DFT results

1. Mg3ZnO4 [Pm-3m], Al on Zn's site: r2SCAN with HSE06 band edges charge-state transition level (+/0) referenced to the VBM 4.17 eV, charge-state transition level (+/0) under the CBM 0.03 eV
2. zinc-blende GaSb [F-43m], Be on Ga's site next to a vacancy of Sb: HSE06 hybrid DFT (remark: the host may rearrange around Be_Ga–v_Sb(-2)) charge-state transition level (0/2-) referenced to the VBM 0.56 eV, charge-state transition level (0/2-) under the CBM 0.19 eV
3. Na2BeSiO4 [P21/c], Be on Si's site: r2SCAN with HSE06 band edges (remark: further charges may be stable) charge-state transition level (0/-) referenced to the VBM 1.97 eV, charge-state transition level (0/-) under the CBM 4.56 eV, charge-state transition level (-/2-) referenced to the VBM 3.30 eV, charge-state transition level (-/2-) under the CBM 3.23 eV
4. MgZn3O4 [Pmn21], O vacancy, site 2a at 0 0.17 0.62: DD-RSH-CAM (remark: further charges may be stable) charge-state transition level (2+/0) referenced to the VBM 3.30 eV, charge-state transition level (2+/0) under the CBM 1.59 eV